First-principles data

DFT-r2SCAN run on Fe8Zn in I4/mmm, neutral boron interstitial, 27-atom cell finished: density of states within about 0.4 eV of the Fermi level = 0.571 states/eV per atom, spin polarisation near the Fermi level = -42.35 %, largest spin moment on one atom = 2.841 μB
r²SCAN+rVV10 run on Ti3Ir in Fm-3m, neutral iridium monovacancy, 32-atom cell finished: density of states within about 0.4 eV of the Fermi level = 1.232 states/eV per atom
DFT (LDA) run on Mg8LaZn4 in I4/mmm (remark: doubtful) finished: density of states within about 0.4 eV of the Fermi level = 0.326 states/eV per atom
DFT-PBEsol run on ZrTa2NbN4 in P4mm, tin-for-zirconium substitution, 1 in 4 finished: density of states within about 0.4 eV of the Fermi level = 0.373 states/eV per atom
DFT-r2SCAN run on BaV3O8 in R-3, nitrogen-for-oxygen substitution (3-fold site), 1 in 24 finished: density of states within about 0.4 eV of the Fermi level = 0.072 states/eV per atom, spin polarisation near the Fermi level = 83.54 %, net spin moment of the cell = 2 μB, largest spin moment on one atom = 0.802 μB
DFT-r2SCAN run on TiMoAg3Al3 in Pmmm finished: density of states within about 0.4 eV of the Fermi level = 0.654 states/eV per atom
DFT-r2SCAN run on HfCu2Al in P6_3/mmc, germanium-for-aluminum substitution, 1 in 8 finished: density of states within about 0.4 eV of the Fermi level = 0.324 states/eV per atom
DFT-PBEsol run on CaLaAgSi3 in Fmmm, Ge substituting for Si (site 1 of 2), 1 in 12 finished: density of states within about 0.4 eV of the Fermi level = 0.361 states/eV per atom
r²SCAN+SOC run on Ag4BiSb in F-43m finished: density of states within about 0.4 eV of the Fermi level = 0.378 states/eV per atom
TPSS run on Au5In in R32 (remark: doubtful) finished: density of states within about 0.4 eV of the Fermi level = 0.323 states/eV per atom
DFT-PBEsol run on SrAg6In4 in P3, Ge substituting for In (11-fold site), 1 in 12 finished: density of states within about 0.4 eV of the Fermi level = 0.373 states/eV per atom
DFT-PBEsol run on Rb2NbBr4I2 in I4/mmm, neutral iodine monovacancy, 36-atom cell (remark: doubtful: a missing or small moment may come from starting with too little spin, or none) finished: density of states within about 0.4 eV of the Fermi level = 0.780 states/eV per atom
HSEsol run on fluorite-type CoSi2, rhodium-for-silicon substitution, 1 in 16 finished: density of states within about 0.4 eV of the Fermi level = 0.249 states/eV per atom
MS-B86bl run on A15 V3Ir finished: density of states within about 0.4 eV of the Fermi level = 0.734 states/eV per atom
MS-PBEl run on CaLa2Si2 in P4/mbm, neutral B interstitial, 30-atom cell finished: density of states within about 0.4 eV of the Fermi level = 0.431 states/eV per atom
DFT (LDA) run on Nb5Al in C2/m, tin-for-aluminum substitution, 1 in 4 finished: density of states within about 0.4 eV of the Fermi level = 0.917 states/eV per atom